Computed values

NaNd(SeO$_4$)$_2$ [P-1, triclinic]
functional: DFT-r2SCAN
elastic shear modulus: 26 GPa
Young's modulus E: 67 GPa

Al7RhW12O48 [P1]
functional: DFT-r2SCAN
theoretical VBM–CBM gap: 2.6 eV

inverse perovskite Yb$_3$SnO
functional: DFT-r2SCAN
elongation of the equilibrium crystal shape: 1
equilibrium crystal shape (ECS) flatness: 1
Wulff-shape surface energy Σγ_hkl A$_{hkl}$/ΣA_hkl: 1.131 J m⁻²
formation energy at a particle size of 5 nm: -1.589 eV/atom
sphericity (Wulff construction): 0.98

half-Heusler TiPtGe(100) slab [F-43m, cubic]
functional: the study of adsorption in HSE06+D4 (starting from r2SCAN+rVV10's structures)
HSE06-D4 E$_{ad}$ of O: -1.19 eV
HSE06-D4 E$_{ad}$ of S: -1.98 eV
E$_{ads}$(O) − E$_{ads}$(S) (HSE06+D4): 0.789 eV

Mn$_{13}$Fe$_2$ [P-1, triclinic]
functional: DFT-r2SCAN
theoretical density: 6.48 g/cm^3
energy above the convex hull of competing phases: 40 meV/atom
atomization energy per atom: 3.38 eV/atom
electronic DOS g(E$_F$): 0.56 per eV per atom

LiGe$_3$SbTe$_5$ [R3m, rhombohedral]
functional: DFT-HSE06
theoretical lowest direct bandgap: 1.07 eV

Ca2Ga2O5 [Ima2], (010) surface
functional: DFT-r2SCAN
remark: on (010), C next to Ga, H to Ca and O
r2SCAN CH$_4$* dissociation barrier: 1.07 eV
DFT-r2SCAN reaction barrier for CH$_4$ dissociation starting from the free molecule and clean surface: 0.829 eV
DFT-r2SCAN transition-state energy for bond cleavage in CH$_4$: 0.83 eV

Y$_7$Cu$_{16}$CoO$_{32}$ [C2, monoclinic]
functional: r2SCANh
theoretical density: 6.19 g/cm^3
energy above the convex hull of competing phases: 33 meV/atom

SrPdIn$_2$ [Cmcm, orthorhombic]
functional: DFT-r2SCAN
theoretical density: 7.11 g/cm^3
energy above the convex hull of competing phases: -28 meV/atom
atomization energy per atom: 3.37 eV/atom
electronic DOS g(E$_F$): 0.40 per eV per atom

YMgZn [P-62m, hexagonal]
functional: RPBE
remark: +1.80 eV on another face
DFT-RPBE ΔΔE_ads(H − N): 0.88 eV

FeB-type YPt [Pnma, orthorhombic]
functional: DFT-PBEsol
elastic shear modulus: 38 GPa
Young's modulus E: 102 GPa

Mn(100) slab [P4$_1$32, cubic]
functional: DFT-r2SCAN
workfunction: 3.9 eV
expt.: Mn (I-43m): work function 4.1 eV (photoelectric)